{"compound": "a single W adatom on W(110) under 1.5% of biaxial compression", "method": "r²SCAN+rVV10", "distance to the nearest W atom (at its lowest site) [Å]": 2.45, "height above the clean surface's outermost atom (at its lowest site) [Å]": 1.86, "Bader charge (at its lowest site) [e]": -0.19, "magnitude of its Hirshfeld spin moment (at its lowest site) [μB]": 0.00}